Simulation summary

r2SCAN+rVV10 run on amorphous SiO₂ with 4.1 OH per 100 Å² of surface, reaction O-H* + Ru(acac)2(CO)2 → O-Ru(acac)(CO)2* + Hacac (Ru(acac)2(CO)2 = bis(acetylacetonato)dicarbonylruthenium) at a full inhibitor layer of bis(dimethylamino)dimethylsilane (bound by SiMe2(NMe2)2 + H* → SiC4H12N* + C2H7N; 2.1 per nm²), 1.45 nm² cell (remark: a structure isn't fully relaxed; one patch of a glass that a learned potential made; the slab has a lower form) finished: transition-state H-O distance of the reacting pairs, shorter of the two = 1.19 Å, larger reactive H-O separation at the transition state = 1.25 Å, shortest reacting Ru–O bond distance in the transition-state structure, of 3 = 2.11 Å, longest reacting Ru–O distance at the TS (of 3) = 3.49 Å